DFT results

[the study of a defect (r2SCAN+rVV10, against HSE06's band edges)] orthorhombic Ag₂SiSe₃ in Cmc2₁, No. 36, palladium dopant on a silicon site: defect formation energy for a midgap Fermi level, minimized over the allowed atomic chemical potentials = 1.10 eV
[the study of a defect (r2SCAN+rVV10, against HSE06's band edges)] In4As3P in Pmm2, interstitial Cl: defect formation energy for a midgap Fermi level, minimized over the allowed atomic chemical potentials = 2.25 eV, interstitial formation energy at mid-gap (elemental reference) = 0.54 eV
[the study of a defect (r2SCAN, against HSE06's band edges)] chalcopyrite BeSnP₂, copper dopant on a beryllium site: defect formation energy for a midgap Fermi level, minimized over the allowed atomic chemical potentials = 0.45 eV
[the study of a defect (r2SCAN+rVV10, against HSE06's band edges)] Sb2Se2S in R-3m, Zr on Sb's site: defect formation energy for a midgap Fermi level, minimized over the allowed atomic chemical potentials = 0.23 eV
[the study of a defect (r2SCAN, against HSE06's band edges)] orthorhombic In₂TiO₅ (indium titanate) in Pnma, No. 62, manganese dopant on an indium site: defect formation energy for a midgap Fermi level, minimized over the allowed atomic chemical potentials = 0.04 eV
[the study of a defect (r2SCAN, against HSE06's band edges)] rhombohedral NiSi₆₄ in R3̄m, No. 166, indium dopant on a nickel site: defect formation energy for a midgap Fermi level, minimized over the allowed atomic chemical potentials = 2.61 eV
[the study of a defect (r2SCAN+rVV10, against HSE06's band edges)] V2O5 in Pnma, Ru on V's site: defect formation energy for a midgap Fermi level, minimized over the allowed atomic chemical potentials = 0.98 eV
[the study of a defect (r2SCAN, against HSE06's band edges)] monoclinic KSi₂P₃ in C2/c, No. 15, antimony dopant on a silicon site: defect formation energy for a midgap Fermi level, minimized over the allowed atomic chemical potentials = 1.17 eV
[the study of a defect (r2SCAN, against HSE06's band edges)] β-zinc diphosphide in P2₁/c, No. 14, copper dopant on a zinc site: defect formation energy for a midgap Fermi level, minimized over the allowed atomic chemical potentials = -0.03 eV
[the study of a defect (r2SCAN, against HSE06's band edges)] wurtzite-derived Mg₂PN₃, chromium dopant on a phosphorus site: defect formation energy for a midgap Fermi level, minimized over the allowed atomic chemical potentials = 0.50 eV
[the study of a defect (r2SCAN+rVV10, against HSE06's band edges)] tetragonal Ag₃InGa₂Se₆ in I4̄, No. 82, chromium dopant on a gallium site: defect formation energy for a midgap Fermi level, minimized over the allowed atomic chemical potentials = 1.24 eV
[the study of a defect (r2SCAN+rVV10, against HSE06's band edges)] orthorhombic As₄Se₃ (tetraarsenic triselenide) in Pnma, No. 62, arsenic on the selenium site: defect formation energy for a midgap Fermi level, minimized over the allowed atomic chemical potentials = 0.86 eV, E_form (lowest-energy defect site, midgap EF, growth conditions favouring the defect) = 0.83 eV
[the study of a defect (r2SCAN, against HSE06's band edges)] monoclinic ordered CuAlSe₁.₅S₀.₅ in C2, No. 5, cadmium dopant on an aluminum site: defect formation energy for a midgap Fermi level, minimized over the allowed atomic chemical potentials = 0.17 eV
[the study of a defect (r2SCAN+rVV10, against HSE06's band edges)] Bi3SbTe6 in P21/m, interstitial S: defect formation energy for a midgap Fermi level, minimized over the allowed atomic chemical potentials = 0.87 eV, interstitial formation energy at mid-gap (elemental reference) = 0.51 eV
[the study of a defect (r2SCAN+rVV10, against HSE06's band edges)] ZnIn2SnAs4 in I-42m, interstitial H: defect formation energy for a midgap Fermi level, minimized over the allowed atomic chemical potentials = 1.33 eV
[the study of a defect (r2SCAN+rVV10, against HSE06's band edges)] rhombohedral ordered Mg₀.₅Hg₀.₅Te in R3m, No. 160, oxygen interstitial: defect formation energy for a midgap Fermi level, minimized over the allowed atomic chemical potentials = 2.64 eV, interstitial formation energy at mid-gap (elemental reference) = -1.44 eV
[the study of a defect (r2SCAN, against HSE06's band edges)] Al2CTe in I-42d, interstitial Cu: defect formation energy for a midgap Fermi level, minimized over the allowed atomic chemical potentials = 1.28 eV, interstitial formation energy at mid-gap (elemental reference) = 1.12 eV
[the study of a defect (r2SCAN, against HSE06's band edges, with one trapped carrier's self-interaction removed)] rhombohedral Sr₃MoO₆ in R3̄, No. 148, zirconium dopant on a molybdenum site: defect formation energy for a midgap Fermi level, minimized over the allowed atomic chemical potentials = 1.58 eV
[the study of a defect (r2SCAN, against HSE06's band edges)] tetragonal cadmium diphosphide, sodium dopant on a cadmium site: defect formation energy for a midgap Fermi level, minimized over the allowed atomic chemical potentials = 0.85 eV, E_form (lowest-energy defect site, midgap EF, growth conditions favouring the defect) = 0.85 eV
[the study of a defect (r2SCAN, against HSE06's band edges, with one trapped carrier's self-interaction removed)] hexagonal Bi₂Ge₃O₉ in P6₃/m, No. 176, magnesium dopant on a germanium site: defect formation energy for a midgap Fermi level, minimized over the allowed atomic chemical potentials = 1.60 eV, E_form (lowest-energy defect site, midgap EF, growth conditions favouring the defect) = 1.60 eV
[the study of a defect (r2SCAN, against HSE06's band edges)] BaCu2Se2 in Pnma, Cu vacancy: defect formation energy for a midgap Fermi level, minimized over the allowed atomic chemical potentials = -0.44 eV
[the study of a defect (r2SCAN, against HSE06's band edges)] ZnCN2 in I-42d, interstitial H: defect formation energy for a midgap Fermi level, minimized over the allowed atomic chemical potentials = 1.73 eV
[the study of a defect (r2SCAN, against HSE06's band edges)] ErVO4 in I41/a, interstitial F: defect formation energy for a midgap Fermi level, minimized over the allowed atomic chemical potentials = 2.83 eV, interstitial formation energy at mid-gap (elemental reference) = -0.06 eV
[the study of a defect (r2SCAN+rVV10, against HSE06's band edges, with one trapped carrier's self-interaction removed)] monoclinic Mg₃Se₂S in Cc, No. 9, silver dopant on a magnesium site: defect formation energy for a midgap Fermi level, minimized over the allowed atomic chemical potentials = 0.60 eV